DFT results

Na4Ac3NpS8 [R-3m] was studied in r2SCAN+rVV10, where its number of 3p electrons per sulfur atom in filled states equals 4.8 and its centre of gravity of the occupied S 3p states with respect to the top of the valence band equals -2.64 eV. Y2NiAg [Amm2] was studied in DFT-r2SCAN, where its real permittivity ε′ at 633 nm equals -5.0 and its imaginary relative permittivity (2nk) at 633 nm equals 18. KCe$_2$AgSe$_4$ [Cmcm, no. 63] was studied in r2SCAN+rVV10, where its volume per atom equals 28.8 Å³ per atom. Within DFT-r2SCAN, Y3Rh8Pt [R-3m] is found to have an elastic constant C$_{11}$ of 295 GPa, an elastic constant C$_{12}$ of 142 GPa, an elastic constant C$_{13}$ of 114 GPa, an elastic constant C$_{33}$ of 309 GPa, an elastic constant C$_{44}$ of 49.1 GPa and an elastic constant C$_{14}$ of 15.8 GPa.